Simulation summary

Crystal & Symmetry & Functional & Result \\
\hline
kuznetsovite (Hg$_3$(AsO$_4$)Cl) & - & HSE06 & theoretical direct band gap 3.46 eV; bandgap calculated with spin–orbit coupling (SOC) 3.32 eV; theoretical smallest same-k valence-to-conduction gap with SOC 3.43 eV \\
Na2CeAcTe4 & P2/m & HSE06 & theoretical direct band gap 2.17 eV \\
sodium lead thorium selenide Na$_2$PbThSe$_4$ & No. 10 & HSE06 & theoretical direct band gap 2.32 eV; bandgap calculated with spin–orbit coupling (SOC) 2.00 eV; theoretical smallest same-k valence-to-conduction gap with SOC 2.28 eV \\
Li$_5$SbS$_3$I$_2$ & No. 58 & r²SCAN & theoretical direct band gap 2.94 eV; bandgap calculated with spin–orbit coupling (SOC) 2.88 eV \\
Mn$_3$CrSn$_2$(PO$_4$)$_6$ & No. 1 & HSE06 & theoretical direct band gap 1.67 eV; bandgap calculated with spin–orbit coupling (SOC) 1.66 eV \\
Ag$_3$Cl$_2$F & No. 139 & HSE06 & theoretical direct band gap 3.75 eV; bandgap calculated with spin–orbit coupling (SOC) 2.06 eV \\
CaLaAsSe & No. 160 & r²SCAN+rVV10 & theoretical direct band gap 1.44 eV \\
thallium gold chloride TlAuCl$_2$ & No. 166 & HSE06 & theoretical direct band gap 3.84 eV; bandgap calculated with spin–orbit coupling (SOC) 3.00 eV; theoretical smallest same-k valence-to-conduction gap with SOC 3.45 eV \\